DFT results

Formula & Space group & Case & Functional & Result & experimental value \\
\hline
SrPrAl4 & F-43m & - & BEEF-vdW & formation energy -0.36 eV/atom & - \\
CsCl-type ZrNi & - & spin-restricted & DFT-r2SCAN & density 7.64 g/cm³; cohesive energy 5.49 eV/atom; states at Fermi level 1.011 per eV per atom & ZrNi (B33 (CrB type), Cmcm): cohesive energy = 5.88 eV per atom \\
CH2-bridged Si dimer with F on the left atom and CH3 on the right at +1% applied strain & - & - & VASP (PBE, half hole) & Si 2p shift of the left atom 1.24 eV; Si 2p shift of the right atom 0.55 eV & - \\
stannite-type Cu2CdSnTe4 & - & - & HSE06+D3 & magnetic moment 0.00 μB/atom & - \\